Computed values

| Compound | Space group | Case | Functional | Electronic density of states near the Fermi level (within about 0.4 eV) [states/eV per atom] | Spin polarisation of the electronic states near the Fermi level [%] | Total spin magnetic moment of the cell [μB] | Highest spin magnetic moment among all atomic sites [μB] |
|---|---|---|---|---|---|---|---|
| orthorhombic CrPt2 intermetallic | No. 69 | neutral B interstitial, supercell of 36 atoms | r²SCAN | 0.667 | 0.64 | 0.101 | 2.950 |